First-principles data

compound & space group & system & functional & net spin moment [μB per atom] \\
\hline
γ′-AlNi$_{3}$(311) surface & - & 6.4 Å thick film & vdW-DF2 & 0.15 \\
Cr$_{2}$Se$_{2}$ClI & Pmm2, orthorhombic & - & r2SCAN+rVV10 & 1.00 \\
Co$_{2}$Mn$_{2}$SiGe(11$\bar{2}$0) surface & P$\bar{6}$m2, hexagonal & 7.9 Å thick film & GGA-PBEsol & 1.03 \\
M-type GdTaO4 & C2/c & (110) surface, 9.6 Å film & N12 & 1.17 \\
BiNiO$_{4}$(110) surface & I4$_{1}$md, tetragonal & 7.1 Å thick film & HSE & 0.17 \\
FeNi & - & thin film exposing the (110) face, approx. thickness: 10 Å, orientation: {110} (parent cubic basis), substitution: Mo for outermost Fe & vdW-DF-cx & 0.92 \\
MnIn$_{2}$TeO$_{8}$ & Cmmm, orthorhombic & - & HISS & 0.25 \\
CoMnTiGe(110) surface & F$\bar{4}$3m, cubic & 8.1 Å thick film & WC & 0.35 \\